With r2SCAN+rVV10, we obtain for the reaction Al* + 3 F* + 3 HCl(g) → Al vacancy + AlCl3(g) + 3 HF(g) at a top Al atom (originally bonded to 2 O and 2 F) on am-Al2O3 with 7.2 F per nm² of surface (1.11 nm² cell) (remark: this method missed its lab check on which materials etch; one patch of a glass that a learned potential made; the surface is metastable, as it has a lower form) an overall reaction energy per atom removed of 3.99 eV.

Calculations on the etch reaction HfF4(s) + CH3SH(g) → HfF3(SCH3)(g) + HF(g) of bulk HfF4 crystal in C2/c with RPBE//r2SCAN+rVV10 (remark: only r2SCAN+rVV10 has a lab check's verdict) yield an overall reaction energy per atom removed of 1.48 eV.

With r2SCAN+rVV10, we obtain for the reaction Zr* + 4 F* + Htfac(g) → Zr vacancy + ZrF3(tfac)(g) + HF(g) (tfac = trifluoroacetylacetonate) at a top Zr atom (originally bonded to 6 F) on (100) surface of β-ZrF4 (1.54 nm² cell) (remark: this method missed its lab check on which materials etch) an overall reaction energy per atom removed of 3.33 eV.

Calculations on the reaction Al* + 3 F* + 2 SiH4(g) → Al vacancy + AlH2F(g) + 2 SiH3F(g) at a top Al atom (originally bonded to 5 F) on α-phase AlF3(11-20) (1.39 nm² cell) with r2SCAN+rVV10 (remark: this method missed its lab check on which materials etch) yield an overall reaction energy per atom removed of 5.43 eV.

With rev-vdW-DF2//r2SCAN+rVV10, we obtain for the etch reaction ZrF4(s) + 3 Hacac(g) → ZrF(acac)3(g) + 3 HF(g) of bulk ZrF4 crystal in C2/c (remark: only r2SCAN+rVV10 has a lab check's verdict) an overall reaction energy per atom removed of 1.99 eV.

Calculations on the reaction La* + 3 F* + 2 Hhfac(g) → La vacancy + LaF(hfac)2(g) + 2 HF(g) at a top La atom (originally bonded to 9 F) on LaF3(0001) (1.33 nm² cell) with HSE06-D3(BJ)//r2SCAN+rVV10 (remark: r2SCAN+rVV10 missed its lab check on which materials etch) yield an overall reaction energy per atom removed of 4.86 eV.

With HSE06-D3(BJ)//r2SCAN+rVV10, we obtain for the reaction Sc* + 3 F* + 3 CH4(g) → Sc vacancy + Sc(CH3)3(g) + 3 HF(g) at a top Sc atom (originally bonded to 5 F) on ScF3(100), fivefold site (1.62 nm² cell) (remark: r2SCAN+rVV10 missed its lab check on which materials etch; the vacancy's form may be peculiar to r2SCAN+rVV10) an overall reaction energy per atom removed of 13.61 eV.

Calculations on the reaction Hf* + 4 Cl* + 2 CH3CN(g) → Hf vacancy + HfCl4(CH3CN)2(g) at a top Hf atom (originally bonded to 4 O and 3 Cl) on Cl-covered monoclinic HfO2(-111), 9.2 Cl atoms/nm² (1.31 nm² cell) with RPBE//r2SCAN+rVV10 (remark: not checked against measurements; includes the strain of a crowded layer; may include a rearrangement of the surface) yield an overall reaction energy per atom removed of -3.03 eV.

Calculations on the reaction Ni* + 2 Cl* + 2 CO(g) → Ni vacancy + NiCl2(CO)2(g) at a top Ni atom (originally bonded to 5 Cl) on NiCl2(10-14) slab (1.44 nm² cell) with ωB97M-V//r2SCAN+rVV10 (remark: not checked against measurements) yield an overall reaction energy per atom removed of 2.35 eV.

Calculations on the etch reaction 1/2 In2O3(s) + 3 CH3COOH(g) → In(CH3COO)3(g) + 1.5 H2O(g) of bulk In2O3 in Ia-3 with HSE06-D3(BJ)//r2SCAN+rVV10 (remark: only r2SCAN+rVV10 has a lab check's verdict) yield an overall reaction energy per atom removed of 0.34 eV.

Calculations on the reaction Ga* + 3 F* + 2 SiCl4(g) → Ga vacancy + GaFCl2(g) + 2 SiFCl3(g) at a top Ga atom (originally bonded to 6 F) on GaF3(01-12) at its sixfold site (2.01 nm² cell) with r2SCAN+rVV10 (remark: this method missed its lab check on which materials etch) yield an overall reaction energy per atom removed of 2.78 eV.